## substitutional In on an Hf site near the amorphous HfO₂/amorphous In₂O₃ interface, 6-coordinated site (all O) in amorphous HfO₂, 2.2 Å away from interface 1
HISS results
remark: one site in one model; a metastable level in HSE06; the same calculation in HSE06 missed its lab check
ε(0/-1) − E_VBM, a-In₂O₃: 1.52 eV